## Ag5Gd2In3O10 [#166]
r²SCAN results
mass density: 7.15 g/cc
energy relative to the most stable decomposition products: 36 meV/atom
atomization energy per atom: 4.56 eV/atom

## CsMnF4 [#127]
r2SCAN+rVV10 results
mass density: 4.42 g/cc
atomization energy per atom: 4.35 eV/atom

## Li3SbS4 [P-42m]
r²SCAN results
mass density: 2.69 g/cc
energy relative to the most stable decomposition products: 185 meV/atom
atomization energy per atom: 3.20 eV/atom

## tetragonal lanthanum oxychloride
r²SCAN results
mass density: 5.37 g/cc
energy relative to the most stable decomposition products: -206 meV/atom
atomization energy per atom: 6.19 eV/atom
lab value: density 5.41 g/cm³

## Cu2ZnO3 [F222]
r2SCAN+rVV10 results
mass density: 6.06 g/cc

## U2MnSi3 [Pmm2]
r²SCAN results
mass density: 9.05 g/cc
atomization energy per atom: 5.09 eV/atom
density of states at the Fermi level: 0.87 per eV per atom

## LaRh3Ge2 [P6/mmm]
r²SCAN results
mass density: 9.38 g/cc
atomization energy per atom: 5.56 eV/atom
density of states at the Fermi level: 0.25 per eV per atom

## AgFe5O8 [#216]
r2SCAN+U results
mass density: 5.39 g/cc
energy relative to the most stable decomposition products: 116 meV/atom

## Nb9Se [#63]
r²SCAN results
mass density: 8.46 g/cc
energy relative to the most stable decomposition products: 46 meV/atom
atomization energy per atom: 6.18 eV/atom
density of states at the Fermi level: 0.87 per eV per atom

## EuMn2Sb2 [#164]
r²SCAN results
mass density: 6.16 g/cc
energy relative to the most stable decomposition products: -95 meV/atom
atomization energy per atom: 3.42 eV/atom
density of states at the Fermi level: 0.09 per eV per atom

## Sr2Fe2O5 [#46]
r2SCAN+U results
mass density: 4.98 g/cc
energy relative to the most stable decomposition products: -17 meV/atom

## BaMg2Ag2 [#129]
GGA-PBE results
mass density: 4.89 g/cc
energy relative to the most stable decomposition products: 21 meV/atom
atomization energy per atom: 2.21 eV/atom
density of states at the Fermi level: 0.54 per eV per atom

## Ruddlesden-Popper Sr3Mo2O7 [I4/mmm]
GGA-PBE results
mass density: 5.73 g/cc
energy relative to the most stable decomposition products: 34 meV/atom
atomization energy per atom: 5.72 eV/atom
density of states at the Fermi level: 0.43 per eV per atom

## zinc-blende magnesium selenide
r2SCAN+rVV10 results
mass density: 3.29 g/cc
energy relative to the most stable decomposition products: 24 meV/atom
atomization energy per atom: 3.71 eV/atom
lab value: MgSe (phase not stated): cohesive energy 662 kJ/mol (heats of formation); MgSe (rock salt, Fm-3m): density 4.21 g/cm³

## NaPrSnO4 [Pmc21]
r²SCAN results
mass density: 6.01 g/cc
energy relative to the most stable decomposition products: 86 meV/atom

## EuZn [#221]
r²SCAN results
mass density: 7.02 g/cc
energy relative to the most stable decomposition products: -34 meV/atom
atomization energy per atom: 2.12 eV/atom
density of states at the Fermi level: 0.72 per eV per atom

## fluorite-type nickel disilicide
r2SCAN+rVV10 results
mass density: 4.91 g/cc
atomization energy per atom: 5.21 eV/atom
density of states at the Fermi level: 0.268 per eV per atom
lab value: density 4.83 g/cm³

## fluorite-type AuIn2
r²SCAN results
mass density: 9.99 g/cc
atomization energy per atom: 3.05 eV/atom
density of states at the Fermi level: 0.328 per eV per atom
lab value: density 10.3 g/cm³

## Cs2NiFeO4 [#5]
r2SCAN+U results
mass density: 5.10 g/cc
energy relative to the most stable decomposition products: 36 meV/atom

## vanadium mononitride [#194], no spin
r²SCAN results
mass density: 6.29 g/cc
atomization energy per atom: 5.95 eV/atom
density of states at the Fermi level: 0.54 per eV per atom
lab value: VN (Fm-3m): density 6 g/cm³, cohesive energy 6.35 eV per atom

## Li2LaGe [#225]
r²SCAN results
mass density: 4.91 g/cc
energy relative to the most stable decomposition products: 140 meV/atom
atomization energy per atom: 3.19 eV/atom
density of states at the Fermi level: 0.32 per eV per atom

## Ti5Nb8 [I4/m]
GGA-PBE results
mass density: 7.08 g/cc
energy relative to the most stable decomposition products: 46 meV/atom
atomization energy per atom: 6.29 eV/atom
density of states at the Fermi level: 1.95 per eV per atom

## CsCrH3 [#152]
r²SCAN results
mass density: 3.92 g/cc
energy relative to the most stable decomposition products: 154 meV/atom
atomization energy per atom: 2.27 eV/atom

## CeTi7Fe8 [#221]
r²SCAN results
mass density: 6.79 g/cc
energy relative to the most stable decomposition products: 117 meV/atom
atomization energy per atom: 4.72 eV/atom
density of states at the Fermi level: 0.85 per eV per atom

## SrMnTc2O6 [#31]
r2SCAN+U results
mass density: 6.20 g/cc

## monoclinic yttria [#12]
GGA-PBE results
mass density: 5.37 g/cc
energy relative to the most stable decomposition products: 48 meV/atom
atomization energy per atom: 7.08 eV/atom
lab value: density 5.41 g/cm³ (monoclinic, theoretical (X-ray) density); Y2O3 (Ia-3): cohesive energy 6.92 eV per atom

## BaSr(CO3)2 [Pmn21]
r²SCAN results
mass density: 4.05 g/cc
atomization energy per atom: 6.06 eV/atom

## MgNiBr6 [#34]
r2SCAN+rVV10 results
mass density: 4.53 g/cc
energy relative to the most stable decomposition products: 130 meV/atom
atomization energy per atom: 2.72 eV/atom

## Na4AuGa [I4/mcm]
r2SCAN+rVV10 results
mass density: 3.91 g/cc
energy relative to the most stable decomposition products: 97 meV/atom
atomization energy per atom: 1.98 eV/atom
density of states at the Fermi level: 0.36 per eV per atom

## CuNbO3 [#12]
r²SCAN results
mass density: 4.93 g/cc
energy relative to the most stable decomposition products: 30 meV/atom
atomization energy per atom: 5.91 eV/atom

## Be2VN3 [#164]
r²SCAN results
mass density: 3.82 g/cc
atomization energy per atom: 5.41 eV/atom
density of states at the Fermi level: 0.071 per eV per atom

## NbFeBe4 [#65], no spin
r²SCAN results
mass density: 5.18 g/cc
atomization energy per atom: 4.46 eV/atom
density of states at the Fermi level: 0.52 per eV per atom